{"formula": "anatase-type TiO₂ with Ti-site co-doping by 3 Ga and 3 Ta per 8 formula units", "case": "single quasirandom supercell with P1 symmetry at zero stress", "xc": "LDA", "remark": "not checked against measurements", "computed band gap [eV]": 2.25}
{"formula": "C49 hafnium disilicide", "sg": "Cmcm", "xc": "r²SCAN+SOC + Boltzmann transport", "remark": "the same calculation in r2SCAN missed its lab check", "phonon-limited resistivity at 295 K (along a) [μΩ cm]": 15.4, "phonon-limited resistivity at 295 K (along b) [μΩ cm]": 39.8, "phonon-limited resistivity at 295 K (along c) [μΩ cm]": 12.5, "phonon-limited resistivity at 295 K (averaged over directions) [μΩ cm]": 17.6}
{"formula": "organosilicate glass (SiCOH) with one methyl group to three Si (modelled as Si30C10O55H30)", "case": "one Ne atom, at one cell's lowest site, centred 2.57 Å from the nearest atom of the undisturbed glass, closest contact Ne to H 2.65 Å", "xc": "PBE0-D3(BJ) on r²SCAN+rVV10 geometries", "remark": "not checked against measurements; the glass is a bond-switching model", "solution energy (from the free gas, negative if bound) [eV]": -0.05}
{"formula": "Ca:HfO₂ in the antipolar Pbca phase, 9.38 cation% Ca, with compensating V_O on 4.69% of O sites", "case": "σ = 0, single SQS configuration, Hf₂₉Ca₃O₆₁", "xc": "HSE06 on r²SCAN+rVV10 geometries", "remark": "not checked against measurements; the polar phase is strongly distorted; a more distorted form of the stress-free polar phase is lower", "energy relative to the polar Pca21 phase [meV per formula unit]": -12.7}
{"formula": "Ni(CH3N(CH3)CH2CHN(CH3)CH3)Cl2 adsorbed on Si-terminated NiSi2(111)", "xc": "rev-vdW-DF2", "remark": "some starts fell apart, so it may be short-lived", "net Bader charge on the adsorbate [e]": -1.16, "work function change on adsorption (one adsorbate per 1.54 nm²) [eV]": -1.14, "highest harmonic wavenumber of the adsorbate [cm-1]": 3094}
{"formula": "rupture of the Si–Br bond of the post-halogen-etch silicon model cluster Si(SiH₃)₃–Br by HF(aq)", "case": "1 further explicit water, etchant at 1 mol/L, associative path", "xc": "ωB97M-V/SMD//B3LYP-D4", "remark": "this method missed its lab check; rough, as its top isn't a saddle", "gas-phase electronic part of the Gibbs energy barrier at 25 °C [kJ/mol]": 283.8, "continuum solvation part of the Gibbs energy barrier at 25 °C [kJ/mol]": -251.2, "zero-point part of the Gibbs energy barrier at 25 °C [kJ/mol]": 10.1, "thermal enthalpy part of the Gibbs energy barrier at 25 °C [kJ/mol]": 1.6, "entropic (-TΔS) part of the Gibbs energy barrier at 25 °C [kJ/mol]": 38.0}
{"formula": "clean Ru(0001)", "case": "reaction MoCp2H2 → MoH(C5H5)2* + H* (MoCp2H2 = bis(cyclopentadienyl)dihydridomolybdenum), 1.01 nm² of surface per supercell", "xc": "rev-vdW-DF2//r²SCAN+rVV10", "remark": "r2SCAN+rVV10 missed its lab check on barriers; a higher saddle may lie on the way; a lower path may exist; a structure isn't fully relaxed", "transition-state energy (relative to the separated reactants) [eV]": -2.11}
{"formula": "clean Cu(111)", "case": "bis(ethylcyclopentadienyl)ruthenium adsorbed on a full inhibitor layer of ethanol (bound by EtOH → C2H5O* + ½ H2; 4.7 per nm²), less one molecule per cell,, 1.48 nm² of surface per supercell", "xc": "transition-state theory on rev-vdW-DF2//r²SCAN+rVV10", "remark": "not checked against measurements; with estimated vibrations", "log10 of the rate constant of molecular desorption in s⁻¹ (150 °C)": 12.0}